Calculated properties

NbNi2TeSe2 [P21/m]
functional: r2SCAN+rVV10
electron occupation of the 5p subshell per tellurium atom: 4.2
occupied Te 5p band center relative to the Fermi level: -3.40 eV
electron occupation of the 4p subshell per selenium atom: 4.4
occupied Se 4p band center relative to the Fermi level: -3.86 eV

AgAlGeSe4 [I-4]
functional: r2SCAN+rVV10
electron occupation of the 4p subshell per selenium atom: 4.5
occupied Se 4p band center relative to the valence band maximum: -2.51 eV

Y3InO (yttrium indium oxide) [C2/c]
functional: DFT (r2SCAN)
electron occupation of the 4d subshell per yttrium atom: 1.8
occupied Y 4d band center relative to the Fermi level: -2.10 eV
electron occupation of the 5s subshell per indium atom: 1.2
occupied In 5s band center relative to the Fermi level: -5.79 eV
electron occupation of the 5p subshell per indium atom: 2.5
occupied In 5p band center relative to the Fermi level: -1.75 eV

KZnAuSe2 (potassium zinc gold selenide) [Cmme]
functional: r2SCAN+rVV10
electron occupation of the 3p subshell per potassium atom: 6.0
occupied K 3p band center relative to the valence band maximum: -14.72 eV
electron occupation of the 3d subshell per zinc atom: 10
occupied Zn 3d band center relative to the valence band maximum: -7.13 eV
electron occupation of the 5d subshell per gold atom: 9.6
occupied Au 5d band center relative to the valence band maximum: -3.64 eV

CsKBaCdBi2 [Pmc2_1]
functional: r2SCAN+rVV10
electron occupation of the 4d subshell per cadmium atom: 10
occupied Cd 4d band center relative to the Fermi level: -8.69 eV
electron occupation of the 6s subshell per bismuth atom: 1.8
occupied Bi 6s band center relative to the Fermi level: -9.99 eV
electron occupation of the 6p subshell per bismuth atom: 4.7
occupied Bi 6p band center relative to the Fermi level: -1.20 eV

KLiHg2F8 [P-1]
functional: DFT (r2SCAN)
electron occupation of the 3p subshell per potassium atom: 6.0
occupied K 3p band center relative to the valence band maximum: -9.74 eV
electron occupation of the 5d subshell per mercury atom: 9.5
occupied Hg 5d band center relative to the valence band maximum: -5.22 eV
electron occupation of the 2p subshell per fluorine atom: 5.6
occupied F 2p band center relative to the valence band maximum: -2.25 eV

MnRuIrSn [F-43m]
functional: DFT (r2SCAN)
electron occupation of the 5s subshell per tin atom: 1.3
occupied Sn 5s band center relative to the Fermi level: -9.01 eV
electron occupation of the 5p subshell per tin atom: 2.8
occupied Sn 5p band center relative to the Fermi level: -4.67 eV

Ti2I3Br3 [Pm]
functional: r2SCAN+U+rVV10
electron occupation of the 3d subshell per titanium atom: 2.5
occupied Ti 3d band center relative to the valence band maximum: -2.11 eV
electron occupation of the 5p subshell per iodine atom: 5.3
occupied I 5p band center relative to the valence band maximum: -1.97 eV
electron occupation of the 4p subshell per bromine atom: 5.4
occupied Br 4p band center relative to the valence band maximum: -2.91 eV

Gd2Cl3 (gadolinium chloride) [C2/m]
functional: r2SCAN+rVV10
electron occupation of the 5d subshell per gadolinium atom: 1.8
occupied Gd 5d band center relative to the valence band maximum: -2.48 eV
electron occupation of the 4f subshell per gadolinium atom: 7.0
occupied Gd 4f band center relative to the valence band maximum: -5.93 eV
electron occupation of the 3p subshell per chlorine atom: 5.4
occupied Cl 3p band center relative to the valence band maximum: -5.59 eV

FePd2Pt9 [P4/mmm]
functional: DFT (r2SCAN)
electron occupation of the 3d subshell per iron atom: 6.3
occupied Fe 3d band center relative to the Fermi level: -4.15 eV
electron occupation of the 4d subshell per palladium atom: 9.3
occupied Pd 4d band center relative to the Fermi level: -2.77 eV
electron occupation of the 5d subshell per platinum atom: 8.9
occupied Pt 5d band center relative to the Fermi level: -3.42 eV

Ba-Pd-Ga compound BaPd2Ga2 [I4/mmm]
functional: DFT (r2SCAN)
electron occupation of the 5p subshell per barium atom: 5.9
occupied Ba 5p band center relative to the Fermi level: -13.41 eV
electron occupation of the 4d subshell per palladium atom: 9.4
occupied Pd 4d band center relative to the Fermi level: -3.19 eV
electron occupation of the 4s subshell per gallium atom: 1.3
occupied Ga 4s band center relative to the Fermi level: -6.15 eV

Y6Ir5Pd [Immm]
functional: DFT (r2SCAN)
electron occupation of the 4d subshell per yttrium atom: 2.1
occupied Y 4d band center relative to the Fermi level: -2.83 eV
electron occupation of the 5d subshell per iridium atom: 8.1
occupied Ir 5d band center relative to the Fermi level: -2.54 eV
electron occupation of the 4d subshell per palladium atom: 9.3
occupied Pd 4d band center relative to the Fermi level: -3.35 eV

C18H13Cl2NO3 [P-1]
functional: r2SCAN+rVV10
electron occupation of the 2p subshell per carbon atom: 2.7
occupied C 2p band center relative to the valence band maximum: -4.94 eV
electron occupation of the 1s subshell per hydrogen atom: 0.7
occupied H 1s band center relative to the valence band maximum: -5.41 eV
electron occupation of the 2p subshell per oxygen atom: 4.3
occupied O 2p band center relative to the valence band maximum: -4.52 eV

Ni-Al compound NiAl [C2/m]
functional: DFT (r2SCAN)
electron occupation of the 3d subshell per nickel atom: 8.9
occupied Ni 3d band center relative to the Fermi level: -2.22 eV
electron occupation of the 3p subshell per aluminum atom: 2.3
occupied Al 3p band center relative to the Fermi level: -3.90 eV

FePtAl2 [Fm-3m]
functional: DFT (r2SCAN)
electron occupation of the 3d subshell per iron atom: 7.1
occupied Fe 3d band center relative to the Fermi level: -1.46 eV
electron occupation of the 5d subshell per platinum atom: 9.0
occupied Pt 5d band center relative to the Fermi level: -4.63 eV
electron occupation of the 3p subshell per aluminum atom: 2.3
occupied Al 3p band center relative to the Fermi level: -4.50 eV

Mg-Ta-Ni compound MgTaNi2 [P4/mmm]
functional: DFT (r2SCAN)
electron occupation of the 5d subshell per tantalum atom: 4.2
occupied Ta 5d band center relative to the Fermi level: -2.72 eV
electron occupation of the 3d subshell per nickel atom: 8.9
occupied Ni 3d band center relative to the Fermi level: -2.15 eV